Calculated properties

rhombohedral calcium stannate (CaSnO3) [R-3], at 3 GPa
functional: PBEsol
volume change: -2.203 %

cubic ScHg3C [Pm-3m]
functional: PET-OMat-S (machine-learned potential)
remark: without LO-TO splitting
ω_max(Γ): 264 cm⁻¹

cubic Mn3GaP [Pm-3m]
functional: SevenNet-l3i5 (machine-learned potential)
remark: not the ground state; without LO-TO splitting
ω_max(Γ): 580 cm⁻¹

hexagonal Al2SeS [P6_3mc]
functional: LDA
calculated bandgap: 1.1 eV

alpha-gallium arsenate [P3_121]
functional: PBE
effective mass of electrons: 0.44 mₑ

hexagonal Sn3Ge3N8 [P-6]
functional: PBE
unit-cell edge length a: 8.512 angstrom
lattice constant c: 3.278 angstrom
ρ: 5.538 g/cm³
average nearest-neighbor distance ⟨d_NN⟩: 1.914 angstrom
minimum distance from Sn to its nearest neighbors: 2.019 angstrom
longest center-to-vertex distance in the Sn coordination polyhedron: 2.098 angstrom

orthorhombic PbSrHf2O6 [Pmm2]
functional: MACE-MPA-0+D3(BJ) (machine-learned potential)
atomic volume: 14 Å³/atom

AgCu2Al [R-3m], at 4.5 GPa
functional: PBEsol
density of electronic states g(E) within roughly 0.2 eV on either side of the Fermi level: 0.258 states/eV per atom

cubic FeNi2Cd3 [Fd-3m]
functional: PBE
highest spin magnetic moment among all atomic sites: 2.860 μB

WC-type tantalum nitride
functional: WC
DOS at the Fermi level: 0.034 states/eV per atom

trigonal LAO (LaAlO3) [P3m1]
functional: r2SCAN
remark: doubtful: the cell is unstable against strain in DFT
elastic stiffness constant C11: 159.2 GPa
elastic stiffness constant C12: 134.8 GPa
elastic stiffness constant C13: 58.40 GPa
elastic stiffness constant C33: 73.83 GPa
elastic stiffness constant C44: 30.98 GPa

orthorhombic Cr2Ni3O8 [Cmce]
functional: PBE+U
highest spin magnetic moment among all atomic sites: 1.750 μB